Calculated properties

Compound  Symmetry  Case  Functional  Result
SrMoS3  Pm-3m  at 3 GPa  r2SCAN  atomic volume 20.8 Å³ per atom
Ni5Ge  C2/m  (100) in-plane biaxial strain of +2%  r2SCAN  cell length a 7.648 angstrom; cell parameter along the b axis 3.630 angstrom; unit cell dimension c 5.054 angstrom; density 9.087 g cm⁻³; avg. NN distance rNN 2.428 angstrom; minimum first-shell distance around Ni 2.418 angstrom